formula, space group, system, functional, remark, result
tetragonal AlCuNi2 (100), #119, 5.3 Å thick film, r2SCAN, -, mean NN distance 2.464 angstrom; vertical distance between the film's topmost and bottommost nuclei 3.492 angstrom; shortest interatomic distance 2.444 angstrom
monoclinic AlCs6Sb3 (010), #11, 9.7 Å thick film, r2SCAN, -, electron affinity χ 1.65 eV
CrSnO4, I-4m2, -, HSE06, -, density of states N(E) averaged over approximately E_F ± 0.4 eV 0.038 states/eV per atom; spin polarization near E_F 99.90 %; maximum local spin moment 1.943 μB
trigonal MoTa3C2, #156, "neutral interstitial C, relative to the pure elements, supercell of 24 atoms", PET-OMat-S (machine-learned potential), -, E_f -0.13 eV
cubic In7Pd3, #229, "Pt replacing Pd, 1/12 substitution", HISS, -, density of states N(E) averaged over approximately E_F ± 0.4 eV 0.176 states/eV per atom
orthorhombic HgMgS2 (010), #26, 21.0 Å thick film, HSE06, -, calculated smallest valence-to-conduction band gap at the same k-point 2.343 eV
monoclinic TiSbSe4, #12, -, LDA, without LO-TO splitting, highest-frequency Γ mode without LO–TO splitting 277 cm-1
W4Ni3, P1, "Mo substituting for W (site 2 of 4), 1 in 16", r2SCAN, -, density of states N(E) averaged over approximately E_F ± 0.4 eV 0.877 states/eV per atom
AlB2-type yttrium diboride, -, "Ta replacing Y, 1/8 substitution", r2SCAN, -, energy of substitution -0.49 eV
cubic Bi3Mg4, #220, -, r2SCAN, -, density of states N(E) averaged over approximately E_F ± 0.4 eV 0.482 states/eV per atom
trigonal Bi3Sn3Cu4Au2, #156, "neutral B interstitial, simulation box of 36 atoms", r2SCAN, -, density of states N(E) averaged over approximately E_F ± 0.4 eV 0.363 states/eV per atom
orthorhombic InTi5 (010), #38, 7.3 Å thick film, HSE06, -, calculated band gap 0.00 eV
TiCu2, Cmcm, "(100) surface, 15.7 Å film", PBEsol, -, workfunction 4.94 eV
rhombohedral AlCo2Fe2 (0001), #166, 12.4 Å thick film, r2SCAN, -, net spin moment 1.67 μB/atom
SrCuCo2F8, Cmmm, "(010) surface, 10.8 Å film", r2SCAN+rVV10, -, electron affinity χ 5.53 eV
tetragonal FeYSi, #129, "Ti replacing Y, 1/8 substitution", r2SCAN, -, unit-cell edge length a 4.000 angstrom; c lattice constant 6.465 angstrom; average distance from the impurity site to the 10 nearest atoms 2.785 angstrom; volume change per atom -1.745 %
rhombohedral PbCaNa2Cl6, #146, -, r2SCAN+rVV10, -, calculated widest band gap in the vicinity of the Fermi level 4.728 eV; calculated E_LUMO − E_HOMO 4.728 eV
cubic RhV7, #229, "neutral vanadium on the Rh site, simulation box of 32 atoms", r2SCAN, -, "avg. 1NN radial relaxation around the defect (+ outward, − inward) -0.023 angstrom; largest displacement of a host atom 0.034 angstrom"
trigonal MnAgSe2, #164, "neutral Mn on the Ag site, relative to the pure elements, supercell of 36 atoms", r2SCAN, -, E_f -1.37 eV
orthorhombic GaNiAg2F8, #65, -, HISS, -, density of states N(E) averaged over approximately E_F ± 0.4 eV 0.115 states/eV per atom; spin polarization near E_F 100 %; maximum local spin moment 1.781 μB
orthorhombic AlBP2, #31, -, HSE06, -, unit-cell edge length a 3.463 angstrom; unit cell dimension b 6.320 angstrom; c lattice constant 5.712 angstrom; volumetric mass density 2.650 g/cc; mean NN distance 2.071 angstrom; shortest interatomic distance 1.970 angstrom
monoclinic Zn2Hg3Se2Te3 (010), #8, 4.3 Å thick film, HSE06, -, electron affinity χ 3.40 eV
tetragonal WVSi4, #123, -, r2SCAN, -, unit-cell edge length a 3.168 angstrom; c lattice constant 7.774 angstrom; volumetric mass density 7.388 g/cc; mean NN distance 2.539 angstrom; shortest interatomic distance 2.481 angstrom
rutile plumbic oxide, -, "Sn replacing Pb, 1/8 substitution", r2SCAN, -, unit-cell edge length a 4.963 angstrom; c lattice constant 3.387 angstrom; average distance from the impurity site to the 6 nearest atoms 2.088 angstrom; volume change per atom -1.960 %
A15 V3Ge, -, "Mn replacing Ge, 1/8 substitution", MACE-MPA-0 (machine-learned potential), -, energy of substitution 0.62 eV
orthorhombic Ga2Pd3Mg3 (001), #63, 6.5 Å thick film, HSE06, doubtful, density of states N(E) averaged over approximately E_F ± 0.2 eV 0.226 states/eV per atom
rhombohedral Tl4Ca4S4BrCl3, #160, -, HSE06, doubtful: it includes the strain energy of another functional's geometry, mixing energy relative to CaTlSCl and CaTlSBr in the R3m structure 0.142 meV per atom
orthorhombic AuBa3, #63, "neutral vacancy on the Ba sublattice (14-fold site), simulation box of 24 atoms", MS-B86bl, -, density of states N(E) averaged over approximately E_F ± 0.4 eV 1.208 states/eV per atom
La3CoAl3Sn2, P-62m, "(10-10) surface, 19.2 Å film", PBEsol, -, density of states N(E) averaged over approximately E_F ± 0.2 eV 0.633 states/eV per atom
Cu2Ti3CrS8, R-3m, "neutral Cu-on-Ti antisite, 28-atom cell, from the pure elements", HSE06, not the ground state; doubtful: it includes the strain energy of another functional's geometry, E_f 4.27 eV
orthorhombic IrNiZr, #74, -, r2SCAN, -, enthalpy of formation -0.68 eV/atom
orthorhombic Ta2MgN4, #63, "neutral vacancy on the N sublattice (next to 4 Ta), simulation box of 42 atoms", HSE06, doubtful, net magnetic moment of the simulation cell (spin only) 0.500 μB; maximum local spin moment 0.021 μB